BaCdSi (barium cadmium silicide) (I4_1md, #109); r2SCAN meta-GGA; net moment 0.00 μB per atom
RhMoCl6 (rhodium molybdenum chloride) (P2/c, #13); r²SCAN+rVV10; net moment 0.00 μB per atom
PbBe3O4 (lead beryllium oxide) (P-62c, #190); r2SCAN meta-GGA; net moment 0.00 μB per atom
Nd4O5Te (I-4, #82); DFT (PBE) (remark: 4f moments left out); net moment 0.00 μB per atom
MoV2O6F4 (Cmc2_1, #36); r²SCAN+rVV10; net moment 0.00 μB per atom
YNi4B (yttrium nickel boride) (P6/mmm, #191); r2SCAN meta-GGA; net moment 0.00 μB per atom
intermetallic PdBi (P2_1/c, #14); r2SCAN meta-GGA; net moment 0.00 μB per atom
C14 Al2Zr (P6_3/mmc, #194); DFT (PBE); net moment 0.00 μB per atom
ThNa3Cl6F (P6_3mc, #186); r²SCAN+rVV10; net moment 0.00 μB per atom
In2TiBr6 (indium titanium bromide) (R-3, #148); r²SCAN+rVV10; net moment 0.00 μB per atom
BeK2SiS4 (C2, #5); r2SCAN meta-GGA; net moment 0.00 μB per atom
Ca2BiF7 (calcium bismuth fluoride) (Fmm2, #42); HSE06 hybrid DFT; net moment 0.00 μB per atom
Ba2Fe2O5 (barium iron oxide) (Imma, #74); r2SCAN meta-GGA; net moment 0.00 μB per atom
CdPa2O6 (I41/amd); r2SCAN meta-GGA; net moment 0.00 μB per atom
RbInTe2 (rubidium indium telluride) (I4/mcm, #140); HSEsol; net moment 0.00 μB per atom
La4Al3O10 (lanthanum aluminum oxide) (I4/mmm, #139); DFT (PBE); net moment 0.00 μB per atom
Ti2FeCo2Sb2 (titanium iron cobalt antimonide) (P-4m2, #115); r²SCAN+rVV10; net moment 0.32 μB per atom
ordered HfCoSb0.5As0.5 (I-42d, #122); r2SCAN meta-GGA; net moment 0.00 μB per atom
Cs3(OH)3·2H2O (Amm2); r²SCAN+rVV10; net moment 0.00 μB per atom
Cr3K4O6Cl7 (C2/m, #12); r2SCAN meta-GGA; net moment 0.15 μB per atom
Ag3O (P-31m); r2SCAN meta-GGA; net moment 0.00 μB per atom
intermetallic ScTiFe2Co2 (Imm2, #44); DFT (PBE); net moment 0.76 μB per atom
Cs2CoMnS4 (cesium cobalt manganese sulfide) (C2/c, #15); r2SCAN meta-GGA; net moment 0.00 μB per atom
GdZrTaB6 (gadolinium zirconium tantalum boride) (P6_3/mmc, #194); r2SCAN meta-GGA; net moment 0.78 μB per atom